Computed values

Within HSE06 hybrid DFT, the (100) facet of tetragonal TiNb₃C₂N₂ [I4/mmm] (t_film = 6.6 Å) is found to have a D(E) averaged from about 0.2 eV below to about 0.2 eV above EF of 0.293 states/eV per atom.
Within BLYP, the (101̄0) facet of trigonal CoPdSn₂ [P3̄m1] (t_film = 13.6 Å) is found to have a D(E) averaged from about 0.2 eV below to about 0.2 eV above EF of 0.548 states/eV per atom.
Within DFT (PBEsol), the (112̄0) facet of hexagonal Sc₂SnN [P6₃/mmc] (t_film = 6.5 Å) is found to have a D(E) averaged from about 0.2 eV below to about 0.2 eV above EF of 0.753 states/eV per atom.
The (010) surface of Nb3CN2 [P21] (15.6 Å film) was studied in r2SCAN+D3(BJ), where its D(E) averaged from about 0.2 eV below to about 0.2 eV above EF equals 0.352 states/eV per atom.
Within r2SCAN+SOC, the (100) facet of tetragonal IrPt₈ [I4/mmm] (t_film = 8.3 Å) is found to have a D(E) averaged from about 0.2 eV below to about 0.2 eV above EF of 1.601 states/eV per atom.
Within HSE06 hybrid DFT, a (001)-oriented film of Ta₅Mo₂ (t_film ≈ 14 Å, surface ∥ parent {310}_cubic, outermost Ta → V) is found to have a D(E) averaged from about 0.2 eV below to about 0.2 eV above EF of 0.668 states/eV per atom.
Within r2SCAN meta-GGA, a (101) film of MoCr8 (about 8 Å thick ({310} on the underlying cubic axes), with W for the outermost Cr) is found to have a D(E) averaged from about 0.2 eV below to about 0.2 eV above EF of 0.864 states/eV per atom.
Within HSE06 hybrid DFT, the (101̄0) facet of hexagonal HfRhGe [P6̄2m] (t_film = 17.0 Å) is found to have a D(E) averaged from about 0.2 eV below to about 0.2 eV above EF of 0.434 states/eV per atom.